Computed values

Crystal & Case & Theory & Remark & Si-Cl distance at the transition state (a bond that the reaction forms, shorter of two) [Å] & Si-Cl distance at the transition state (a bond that the reaction forms, longer of two) [Å] & Cl-Cl distance at the transition state, a bond that the reaction breaks [angstrom] & Si-Si distance at the transition state, a bond that the reaction breaks [angstrom] & Lower bound on the imaginary frequency of the first-order saddle point [1/cm] \\
\hline
silicon (100)-(2×1) with a single chlorine on each dimer atom & etch step (*Si)2SiCl2 + Cl2(g) → (*Si)SiCl3 + *SiCl (Cl2 breaking the Si-Si back bond; once the site has reacted with 1 Cl2), 1.18 nm² surface cell & r2SCAN+rVV10 & includes the strain of a crowded layer & 3.01 & 4.51 & 2.05 & 2.56 & 55 \\